Computed values

* cubic CaSiO3 perovskite (space group Pm-3m): AFQMC bulk modulus B 242 GPa [measured: bulk modulus 236 GPa (perovskite, X-ray diffraction compression)]
* MnNiP4 (space group P2/m): hybrid DFT (HSE06) formation energy per atom -0.26 eV atom⁻¹
* HgSnSe (space group Cmme, no. 67), +1% biaxial strain in the (001) plane: r²SCAN+rVV10 cell parameter a 5.970 angstrom, lattice parameter b 6.067 angstrom, c-axis length 8.930 angstrom, ρ 8.179 g cm⁻³, mean nearest-neighbour distance 2.833 angstrom, shortest bond length from Hg to its first coordination sphere 2.985 angstrom
* W5Ru3 (space group P4/mmm, no. 123): hybrid DFT (HSE06) theoretical energy band gap 0.00 eV
* Mg2Zn2S3Se (space group P3m1, no. 156), +2% uniaxial strain along [11-20]: DFT-LDA theoretical smallest valence-to-conduction band gap at the same k-point 1.745 eV
* BaBiAsO6 (space group P312, no. 149): DFT (r2SCAN) low-frequency dielectric constant 11.6
* In2GaAsSb2 (space group P3m1, no. 156), +1.5% biaxial strain in the (0001) plane, other dimensions held: DFT (r2SCAN) (remark: without LO-TO splitting) highest Γ-point phonon frequency 212 cm^-1
* GaAlP2 (space group P-4m2, no. 115), +1% biaxial strain in the (001) plane, other dimensions held: DFT (r2SCAN) mean nearest-neighbour distance 2.380 angstrom, shortest bond length from Ga to its first coordination sphere 2.383 angstrom, longest Ga–neighbour distance in the first coordination sphere 2.383 angstrom
* TiWCrC3 (space group P3m1, no. 156): SevenNet-l3i5 (machine-learned potential) formation energy per atom -0.24 eV atom⁻¹
* BaAgAuF6 (space group C2, no. 5), +6.75% shear strain between [001] and [010]: vdW-DF3-opt1 theoretical smallest valence-to-conduction band gap at the same k-point 0.424 eV
* YAlO3 (space group P21/m): DFT-LDA lowest zone-center optical phonon frequency (negative if imaginary) 91.64 cm^-1
* CdHgZn2S4 (space group P-42m, no. 111): DFT (PBEsol) (remark: doubtful) one-third of the trace of the high-frequency dielectric tensor 7.199, lattice thermal conductivity (κ_xx + κ_yy + κ_zz)/3 at 300 K 4.250 W/m·K, lattice thermal conductivity κ_⊥ (normal to c) at 300 K 4.652 W/m·K, κ_ph ∥ c at 300 K 3.446 W/m·K, average κ_L at 300 K (isotopically pure) 4.395 W/m·K, isotropically averaged refractive index n(λ → ∞) 2.683